Simulation summary

crystal  system  method  Voronoi spin population of the atom [electrons]
Si  interstitial Os atom, charge -1, spin 1/2, about D2d symmetry, nucleus: Si with 4 Si at 2.35 to 2.38 Å and 1 Os at 2.70 Å, 2.7 Å from the atom with the most spin, mean of 4 alike  PBEsol on HSE06 geometries  0.017